crystal  space group  system  method  remark  result
α-MoHg$_2$O$_4$  -  300 K  r²SCAN+rVV10  -  lattice thermal conductivity κ$_L$ of an individual 100 nm crystallite along the a axis 1.6 W/m-K; grain-interior phonon thermal conductivity parallel to b at 100 nm grain size 0.78 W/m-K; phonon thermal conductivity in the c direction inside one 100 nm grain 1.9 W/m-K
triclinic FeB$_2$O$_4$  P$\bar{1}$  300 K  r²SCAN+U  -  median v$_g$ (heat carriers, highest-κ direction) 3.8 km/s; median τ of heat-carrying phonons along the κ$_{max}$ direction 5.5 ps
monoclinic SnMoP$_2$O$_8$  C2/m  -  r²SCAN+U  -  first-neighbor distance r(P–O) 1.50 Å; first-neighbor distance r(Mo–O) 1.96 Å; first-neighbor distance r(Sn–O) 2.48 Å
monoclinic GdKGeS$_4$  P2$_1$  -  r²SCAN+rVV10  -  average second-order on-site IFC of K atoms 25 N/m; average second-order on-site IFC of Gd atoms 122 N/m; average second-order on-site IFC of Ge atoms 285 N/m; average second-order on-site IFC of S atoms 127 N/m
orthorhombic CuGd$_2$KSe$_4$  Cmcm  -  r²SCAN+rVV10  -  average second-order on-site IFC of K atoms 35 N/m; average second-order on-site IFC of Gd atoms 119 N/m; average second-order on-site IFC of Cu atoms 59 N/m; average second-order on-site IFC of Se atoms 102 N/m
orthorhombic MgCa$_3$O$_4$  Pmmm  O 1s level  HSE06 hybrid DFT  -  binding energy below the valence band edge 526.14 eV
rhombohedral PdCdF$_6$  R$\bar{3}$  conduction electrons  r²SCAN+SOC  -  thermopower S with 1e+18 carriers/cm³ at 600 K -826 uV/K; thermopower S with 1e+19 carriers/cm³ at 600 K -627 uV/K; thermopower S with 1e+20 carriers/cm³ at 600 K -429 uV/K; thermopower S with 1e+21 carriers/cm³ at 600 K -231 uV/K
InAsS4  I-4  -  r²SCAN and r²SCAN+rVV10  signs depend on the cell's orientation  ionic contribution to the Pockels coefficient r$_{41}$ 2.59 pm/V; ionic contribution to the Pockels coefficient r$_{63}$ 1.09 pm/V; ionic contribution to the Pockels coefficient r$_{51}$ 1.47 pm/V; ionic contribution to the Pockels coefficient r$_{13}$ 0.64 pm/V